Simulation summary

Q: What does GGA-PBEsol give for a neutral tungsten-site vacancy (V_W) (site 3 of 6) in ZrTaW14 [Cmmm, #65] (32-atom cell, chemical potentials of the pure elements)?
A: The formation energy E_f is 3.4 eV.

Task: estimate the vdW-DF-cx result for a neutral magnesium-site vacancy (V_Mg) (site 5 of 5) in Mg15Sb [P-6m2, #187] (in the antimony-rich limit, using a cell of 48 atoms) (remark: doubtful: it includes the strain energy of another functional's geometry).
Answer: formation energy E_f 0.7 eV

Task: estimate the MACE-MPA-0 (machine-learned potential) result for a neutral K interstitial in RbKPb2I6 [R3] (30-atom cell, from the pure elements).
Answer: formation energy E_f -1.7 eV

Q: What does PET-MAD-S 1.6 (machine-learned potential) give for a neutral S vacancy (3-fold site) in ZrSnS2Se2 [Cc] (24-atom cell, from the pure elements)?
A: The formation energy E_f is 1.7 eV.

Q: What does GGA-PBEsol give for neutral nitrogen in an interstitial position (N_i) in CaPt3B [P-6m2, #187] (30-atom cell, chemical potentials of the pure elements)?
A: The formation energy E_f is 1.9 eV.

Task: estimate the PET-MAD-S 1.6 (machine-learned potential) result for a neutral magnesium-site vacancy (V_Mg) in MgLaCu2Si2 [C2/m, #12] (24-atom cell, chemical potentials of the pure elements).
Answer: formation energy E_f 1.6 eV

Q: What does HSE give for a neutral antimony-site vacancy (V_Sb) (site 2 of 3) in La2Pd3AuSb4 [P-4m2, #115] (30-atom cell, chemical potentials of the pure elements) (remark: doubtful: it includes the strain energy of another functional's geometry)?
A: The formation energy E_f is 1.0 eV.

Task: estimate the HSE result for neutral carbon in an interstitial position (C_i) in ditantalum pentoxide [Cmmm, #65] (28-atom cell, chemical potentials of the pure elements) (remark: doubtful: it includes the strain energy of another functional's geometry).
Answer: formation energy E_f 3.8 eV

Task: estimate the N12 result for a neutral rubidium interstitial (Rb_i) in Cs2RbAlCl6 [Fm-3m, #225] (30-atom cell, chemical potentials of the pure elements) (remark: doubtful: it includes the strain energy of another functional's geometry).
Answer: formation energy E_f 1.6 eV

Q: What does r²SCAN give for a neutral selenium-site vacancy (V_Se) (next to 1 Ga and 3 Rh) in a sheet of RhGaSe3 (20-atom cell, chemical potentials of the pure elements)?
A: The formation energy E_f is 2.6 eV.

Task: estimate the GGA-PBEsol result for a neutral silicon-site vacancy (V_Si) (site 7 of 8) in SnSi8C [P1, #1] (30-atom cell, chemical potentials of the pure elements).
Answer: formation energy E_f 2.9 eV

Q: What does GGA-PBEsol give for a neutral copper interstitial (Cu_i) in Cu3TeS3F [R3m, #160] (32-atom cell, chemical potentials of the pure elements)?
A: The formation energy E_f is 0.7 eV.